{"compound": "hexagonal MoTe₂", "system": "Y(Mo)", "method": "r2SCAN+rVV10 with HSE06 band edges", "remark": "this method missed its lab check", "most positive stable charge state [e]": 0.00}
{"compound": "rhombohedral Bi₂Te₃", "system": "Crᵢ", "method": "r2SCAN+rVV10 with HSE06 band edges", "remark": "a lower state may be missing; a further charge may be stable; a charge may not be stable; this method missed its lab check", "most positive stable charge state [e]": 3}
{"compound": "zinc-blende CdS", "space_group": "#216", "system": "Ag(Cd)", "method": "DFT-HSE06", "remark": "a lower state may be missing; a further charge may be stable", "most positive stable charge state [e]": 0.00, "lowest stable defect charge state [e]": -1}
{"compound": "rutile GeO2", "space_group": "P42/mnm", "system": "Ga on Ge's site", "method": "r2SCAN with HSE06 band edges", "remark": "a further charge may be stable; this method missed its lab check", "most positive stable charge state [e]": 0.00, "lowest stable defect charge state [e]": -1}
{"compound": "anatase (O₂Ti)", "system": "Ni(Ti)", "method": "r2SCAN with HSE06 band edges", "remark": "a further charge may be stable; this method missed its lab check", "most positive stable charge state [e]": 3, "lowest stable defect charge state [e]": -2}
{"compound": "cubic O₃SrTi", "space_group": "#221", "system": "Coᵢ", "method": "DFT-HSE06", "remark": "a lower state may be missing; a further charge may be stable; the carriers may be the host's own; a charge may not be stable; this method missed its lab check", "most positive stable charge state [e]": 5}
{"compound": "GaInO₄Zn", "space_group": "#160", "system": "Li(Ga)", "method": "r2SCAN with HSE06 band edges", "most positive stable charge state [e]": 1, "lowest stable defect charge state [e]": -2}
{"compound": "wurtzite GaN", "space_group": "#186", "system": "F(N)", "method": "DD-RSH-CAM", "remark": "a further charge may be stable", "most positive stable charge state [e]": 2, "lowest stable defect charge state [e]": 0.00}
{"compound": "ordered GeSe₀.₇₅S₀.₂₅", "space_group": "#2", "system": "F(S), ordered alloy", "method": "DD-RSH-CAM", "remark": "this method missed its lab check", "most positive stable charge state [e]": 1, "lowest stable defect charge state [e]": -1}
{"compound": "bixbyite In2O3", "space_group": "Ia-3", "system": "Pd on In's site, on the 8a site with 6 O neighbours at a mean 2.18 Å", "method": "DFT-HSE06", "remark": "a further charge may be stable", "most positive stable charge state [e]": 1, "lowest stable defect charge state [e]": 0.00}
{"compound": "2H-MoS₂", "space_group": "#194", "system": "Zr(Mo)", "method": "DFT-HSE06", "most positive stable charge state [e]": 0.00, "lowest stable defect charge state [e]": -2}
{"compound": "CdI2-type HfS₂", "system": "Ge(S)", "method": "DFT-HSE06", "remark": "a further charge may be stable", "most positive stable charge state [e]": 4}